{"formula": "Ti3Se4", "sg": "P63/m", "case": "Mo substituting for Ti, 1 in 12", "xc": "r2SCAN", "substitution energy E_sub [eV]": 2.1}
{"formula": "SrPt2CuSi2", "sg": "#164", "case": "Pb on the Si site, 1 out of 8", "xc": "PBEsol", "remark": "doubtful: it relaxed to a cell whose proportions differ from the given one's by over 8%", "D(E) averaged from about 0.4 eV below to about 0.4 eV above E_F [states/eV per atom]": 0.350}
{"formula": "Na5Cl4Br", "sg": "#12", "case": "(010) surface, 4.0 Å thick", "xc": "PBEsol", "E_surf [J m⁻²]": 0.3}
{"formula": "Co7Ge2Si2", "sg": "#187", "case": "neutral interstitial Ge, calculated in a cell of 33 atoms", "xc": "r2SCAN", "largest displacement magnitude among host-lattice atoms [Å]": 2.226}
{"formula": "Ba3Mg2Zn", "sg": "P4/mmm", "xc": "LDA", "remark": "doubtful: it includes the strain energy of another functional's geometry", "ΔE_f [eV per atom]": -0.1}
{"formula": "CrWN2", "sg": "#160", "case": "(11-20) surface, 8.5 Å thick", "xc": "vdW-DF-cx", "remark": "not the ground state", "total magnetic moment per atom [μ_B/atom]": 0.7}
{"formula": "Ir5Pt", "sg": "#65", "xc": "r2SCAN", "unit-cell edge length a [Å]": 3.855, "unit-cell edge length b [Å]": 11.61, "lattice constant c [Å]": 3.855, "mass per unit volume [g/cc]": 22.25, "mean NN distance [Å]": 2.690, "minimum atomic pair distance r_min [Å]": 2.663}
{"formula": "In2V2O7", "sg": "#12", "xc": "HSE06", "calculated max. energy gap near E_F [eV]": 2.033, "calculated occupied-unoccupied gap [eV]": 0.959, "maximum atom-resolved spin moment [Bohr magnetons]": 0.875}